{"compound": "intermediate in the gas-phase ligand-exchange reaction Mo(CH2CHCH2)4 + AlCl3 → Mo(CH2CHCH2)3Cl + Al(CH2CHCH2)Cl2", "system": "singlet, with both the old and the new bonds", "method": "PBE0-D3(BJ)//ωB97X-D3(BJ)", "remark": "not checked against measurements", "enthalpy minus the summed enthalpies of the isolated reactants, all at 298 K [kJ/mol]": -35.1}
{"compound": "reaction intermediate (HfI4 + GeH2 → Hf(GeH2I)I3, insertion, gas phase)", "system": "singlet, with both the old and the new bonds, off the path", "method": "ωB97M-V//ωB97X-D3(BJ)", "remark": "not checked against measurements", "enthalpy minus the summed enthalpies of the isolated reactants, all at 298 K [kJ/mol]": -132.9}
{"compound": "the reactant complex of the gas-phase ligand exchange TiH2I2 + AlH3 → TiH3I + AlH2I", "system": "singlet", "method": "r2SCAN-D4//ωB97X-D3(BJ)", "remark": "not checked against measurements", "enthalpy minus the summed enthalpies of the isolated reactants, all at 298 K [kJ/mol]": -188.1}
{"compound": "an intermediate of the gas-phase silylation Ta((CH3)3CN)(N(CH3)2)3 + SiHCl3 → Ta((CH3)3CN)(N(CH3)2)2(SiCl3) + HN(CH3)2", "system": "singlet, whose only reacting bonds are the old Ta-N and the new H-N", "method": "PW6B95-D3(BJ)//ωB97X-D3(BJ)", "remark": "not checked against measurements", "enthalpy minus the summed enthalpies of the isolated reactants, all at 298 K [kJ/mol]": -20.1}
{"compound": "reactant complex of the gas-phase oxidative addition Rh(hfac)(CO) + CH3CH2I → Rh(C2H5)(hfac)I(CO)", "system": "singlet; hfac: hexafluoroacetylacetonate", "method": "PBE0-D3(BJ)//ωB97X-D3(BJ)", "remark": "not checked against measurements", "enthalpy minus the summed enthalpies of the isolated reactants, all at 298 K [kJ/mol]": -136.0}
{"compound": "complex between the products Rh(NH2)3F3 and HF of the gas-phase Rh(NH2)2F4 + NH3 protolysis", "system": "quartet", "method": "ωB97M-V//ωB97X-D3(BJ)", "remark": "not checked against measurements", "enthalpy minus the summed enthalpies of the isolated reactants, all at 298 K [kJ/mol]": -96.2}
{"compound": "pre-reactive complex for the oxidative addition reaction Ru(C6H6) + HBr → RuH(C6H6)Br in the gas phase", "system": "triplet", "method": "PBE0-D3(BJ)//ωB97X-D3(BJ) (ωB97X-V for some structures)", "remark": "not checked against measurements", "enthalpy minus the summed enthalpies of the isolated reactants, all at 298 K [kJ/mol]": -59.1}
{"compound": "the product complex of the gas-phase ligand exchange Al(CH3)2Cl + TiCl4 → Al(CH3)Cl2 + Ti(CH3)Cl3", "system": "singlet", "method": "ωB97M-V//ωB97X-D3(BJ)", "remark": "not checked against measurements", "enthalpy minus the summed enthalpies of the isolated reactants, all at 298 K [kJ/mol]": -74.7}
{"compound": "intermediate of the gas-phase ligand exchange Mo((CH3)3CN)2(N(CH3)2)2 + AlH3 → MoH((CH3)3CN)2(N(CH3)2) + AlH2(N(CH3)2)", "system": "singlet, with both the old and the new bonds", "method": "PW6B95-D3(BJ)//ωB97X-D3(BJ)", "remark": "not checked against measurements", "enthalpy minus the summed enthalpies of the isolated reactants, all at 298 K [kJ/mol]": -148.0}
{"compound": "pre-reactive complex for the oxidative addition reaction CuI + N2H4 → Cu(NH2)2I in the gas phase", "system": "singlet", "method": "PBE0-D3(BJ)//ωB97X-D3(BJ)", "remark": "not checked against measurements", "enthalpy minus the summed enthalpies of the isolated reactants, all at 298 K [kJ/mol]": -146.9}
{"compound": "intermediate of the gas-phase silylation Ir(acac)(cod) + SiH2Cl2 → Ir(SiHCl2)(cod) + Hacac", "system": "singlet, whose only reacting bonds are the old Ir-O and the new Ir-Si; Hacac: acetylacetone (enol), acac: acetylacetonate, cod: 1,5-cyclooctadiene", "method": "r2SCAN-D4//ωB97X-D3(BJ)", "remark": "not checked against measurements", "enthalpy minus the summed enthalpies of the isolated reactants, all at 298 K [kJ/mol]": -77.5}
{"compound": "the reactant complex of the gas-phase protolysis Zr(OH)F3 + H2O → Zr(OH)2F2 + HF", "system": "singlet", "method": "r2SCAN-D4//ωB97X-D3(BJ)", "remark": "not checked against measurements", "enthalpy minus the summed enthalpies of the isolated reactants, all at 298 K [kJ/mol]": -64.6}
{"compound": "the reactant complex of the gas-phase ligand exchange VCl4 + SiH3N(CH3)2 → V(N(CH3)2)Cl3 + SiH3Cl", "system": "doublet", "method": "PW6B95-D3(BJ)//ωB97X-D3(BJ)", "remark": "not checked against measurements", "enthalpy minus the summed enthalpies of the isolated reactants, all at 298 K [kJ/mol]": -50.0}
{"compound": "reactant complex of the gas-phase protolysis Ru(Me-amd)2(CO)2 + H2O2 → Ru(Me-amd)(OOH)(CO)2 + HMe-amd", "system": "singlet; HMe-amd: N,N'-dimethylacetamidine, Me-amd: N,N'-dimethylacetamidinate", "method": "PBE0-D3(BJ)//ωB97X-D3(BJ)", "remark": "not checked against measurements", "enthalpy minus the summed enthalpies of the isolated reactants, all at 298 K [kJ/mol]": -34.8}
{"compound": "gas-phase adduct of PtF5I with HI preceding protonolysis to PtF4I2 and HF", "system": "triplet", "method": "r2SCAN-D4//ωB97X-D3(BJ)", "remark": "not checked against measurements; strong spin-orbit coupling is left out", "enthalpy minus the summed enthalpies of the isolated reactants, all at 298 K [kJ/mol]": -36.7}
{"compound": "gas-phase adduct of Rh(NH2)Cl2 with NH3 preceding protonolysis to Rh(NH2)2Cl and HCl", "system": "triplet", "method": "r2SCAN-D4//ωB97X-D3(BJ)", "remark": "not checked against measurements", "enthalpy minus the summed enthalpies of the isolated reactants, all at 298 K [kJ/mol]": -157.4}
{"compound": "the product complex of the gas-phase protolysis Rh(EtCp)(chd) + CH3OH → Rh(CH3O)(chd) + EtCpH", "system": "singlet; EtCpH: 1-ethylcyclopentadiene, chd: 1,3-cyclohexadiene", "method": "r2SCAN-D4//ωB97X-D3(BJ)", "remark": "not checked against measurements", "enthalpy minus the summed enthalpies of the isolated reactants, all at 298 K [kJ/mol]": 66.4}
{"compound": "pre-reaction complex of the gas-phase ligand exchange Mo(CH3)F5 + Al(CH3)3 → Mo(CH3)2F4 + Al(CH3)2F", "system": "singlet", "method": "ωB97M-V//ωB97X-D3(BJ)", "remark": "not checked against measurements", "enthalpy minus the summed enthalpies of the isolated reactants, all at 298 K [kJ/mol]": -38.7}
{"compound": "reactant complex of the gas-phase ligand exchange Ni(dmap)2 + AlH3 → NiH(dmap) + AlH2(dmap)", "system": "singlet; dmap: 1-dimethylamino-2-propoxide", "method": "PW6B95-D3(BJ)//ωB97X-D3(BJ)", "remark": "not checked against measurements; spin-contaminated", "enthalpy minus the summed enthalpies of the isolated reactants, all at 298 K [kJ/mol]": -174.7}
{"compound": "gas-phase adduct of TaClF4 with HCl preceding protonolysis to TaCl2F3 and HF", "system": "singlet", "method": "PW6B95-D3(BJ)//ωB97X-D3(BJ)", "remark": "not checked against measurements", "enthalpy minus the summed enthalpies of the isolated reactants, all at 298 K [kJ/mol]": -25.8}
{"compound": "the reactant complex of the gas-phase ligand exchange AlH(CH3)2 + Al(N(CH3)2)3 → Al(N(CH3)2)(CH3)2 + AlH(N(CH3)2)2", "system": "singlet", "method": "PBE0-D3(BJ)//ωB97X-D3(BJ)", "remark": "not checked against measurements", "enthalpy minus the summed enthalpies of the isolated reactants, all at 298 K [kJ/mol]": -150.7}
{"compound": "entrance-channel complex of gas-phase protonolysis, SnCl2 + (CH3)2NNH2 → Sn(CH3N(CH3)NH)Cl + HCl", "system": "singlet", "method": "PW6B95-D3(BJ)//ωB97X-D3(BJ)", "remark": "not checked against measurements", "enthalpy minus the summed enthalpies of the isolated reactants, all at 298 K [kJ/mol]": -108.5}
{"compound": "the product complex of the gas-phase ligand exchange BHBr2 + AlH3 → BH2Br + AlH2Br", "system": "singlet", "method": "ωB97M-V//ωB97X-D3(BJ)", "remark": "not checked against measurements", "enthalpy minus the summed enthalpies of the isolated reactants, all at 298 K [kJ/mol]": -227.4}
{"compound": "reactant complex of the gas-phase reaction Al(CH3CH(CH3)O)(CH3)2 + SiF(OSiH3)3 → Al(CH3CH(CH3)O)(CH3)F + Si(CH3)(OSiH3)3", "system": "singlet; second reactant: a molecular model of a fluoride; surface modeled: silica", "method": "ωB97M-V//ωB97X-D3(BJ)", "remark": "not checked against measurements", "enthalpy minus the summed enthalpies of the isolated reactants, all at 298 K [kJ/mol]": -96.5}